Computed values

With r2SCAN+D3(BJ), we obtain for the (010) surface of VTi3C2N2 [C2/m] (thickness t = 6.0 Å) a work function φ of 3.7 eV.

With HISS, we obtain for a 2D form of Sb2S3 [P21/c] (1-layer) a theoretical band gap E_g of 3.2 eV. Experimentally, bulk Sb2S3 (Pnma) has a band gap of 1.7 eV (0 K).